- clean AlN(10-10), N atom (in C2H8NSi; bonded to 2 C and Si, and to Al of the surface) of reacted SiH3(NMe2) (split into C2H8NSi (on Al and N) and H (on Al)), 1.08 nm⁻² coverage: HSE06 ΔSCF on r2SCAN+rVV10 geometries (remark: its lab check passed, but had no case like this; other products may be lower) N 1s core-level binding energy (CLBE, from the surface's pre-adsorption vacuum level, aligned to one measured peak) 404.88 eV, nitrogen 1s core-electron binding energy shift (ΔCEBE) from the same level in the substrate 3.76 eV